{"compound": "SrIn2Al2", "space_group": "I4/mmm", "method": "DFT (r2SCAN)", "calculated electronic band gap [eV]": 0.00}
{"compound": "ordered CoAs0.5P0.5", "space_group": "P21/m", "method": "hybrid DFT (HSE06)", "calculated electronic band gap [eV]": 0.00}
{"compound": "orthorhombic LiTiO(PO4)", "method": "GW (G0W0 from r²SCAN)", "calculated electronic band gap [eV]": 6.07}
{"compound": "CsRb2SbSe4", "space_group": "I-4", "method": "hybrid DFT (HSE06)", "calculated electronic band gap [eV]": 2.66}
{"compound": "Ga4BiAs3", "space_group": "Amm2", "method": "hybrid DFT (HSE06)", "calculated electronic band gap [eV]": 0.00}
{"compound": "Hg3Tl4S2", "space_group": "C2/m", "method": "hybrid DFT (HSE06)", "calculated electronic band gap [eV]": 0.00}
{"compound": "CsSbCl4F2", "space_group": "P42/m", "method": "hybrid DFT (HSE06)", "calculated electronic band gap [eV]": 3.70}
{"compound": "Rb2KAsF6", "space_group": "Fm-3m", "method": "hybrid DFT (HSE06)", "calculated electronic band gap [eV]": 5.91}
{"compound": "K3Pb2NpSe6", "space_group": "C2/m", "method": "hybrid DFT (HSE06)", "calculated electronic band gap [eV]": 0.00}
{"compound": "Se2S", "space_group": "P1", "method": "hybrid DFT (HSE06)", "calculated electronic band gap [eV]": 2.04}
{"compound": "YMg2CBi", "space_group": "P4/mmm", "method": "DFT (r2SCAN)", "calculated electronic band gap [eV]": 0.00}
{"compound": "IrV2Se6", "space_group": "P-1", "method": "hybrid DFT (HSE06)", "calculated electronic band gap [eV]": 0.00}
{"compound": "Mn3FeTe6", "space_group": "R3", "method": "hybrid DFT (HSE06)", "calculated electronic band gap [eV]": 0.00}
{"compound": "PbCdO3", "space_group": "R-3", "method": "hybrid DFT (HSE06)", "calculated electronic band gap [eV]": 1.14}
{"compound": "Bi2CuSnS5", "space_group": "Cmc21", "method": "hybrid DFT (HSE06)", "calculated electronic band gap [eV]": 0.00}
{"compound": "AgMn(IO3)4", "space_group": "P-1", "method": "hybrid DFT (HSE06)", "calculated electronic band gap [eV]": 3.24}
{"compound": "Mg3Sb2", "space_group": "P-3m1", "method": "hybrid DFT (HSE06)", "calculated electronic band gap [eV]": 0.62, "experimental value": "band gap = 0.82 eV (α, 298 K)"}
{"compound": "AcI3", "space_group": "P63/m", "method": "r²SCAN+rVV10", "calculated electronic band gap [eV]": 3.26}
{"compound": "KAg2MoCl8", "space_group": "P-1", "method": "hybrid DFT (HSE06)", "calculated electronic band gap [eV]": 0.00}
{"compound": "BaAg2SiTe2Se2", "space_group": "Fmm2", "method": "hybrid DFT (HSE06)", "calculated electronic band gap [eV]": 1.22}
{"compound": "HoICl2", "space_group": "C2/m", "method": "hybrid DFT (HSE06)", "remark": "4f levels left out", "calculated electronic band gap [eV]": 4.46}
{"compound": "GaSnBrCl2", "space_group": "P21/m", "method": "hybrid DFT (HSE06)", "calculated electronic band gap [eV]": 3.50}
{"compound": "Tl2GaCrO6", "space_group": "C2/m", "method": "hybrid DFT (HSE06)", "calculated electronic band gap [eV]": 1.24}
{"compound": "Ba6Ca6Mg(CO3)13", "space_group": "R3", "method": "hybrid DFT (HSE06)", "calculated electronic band gap [eV]": 6.67}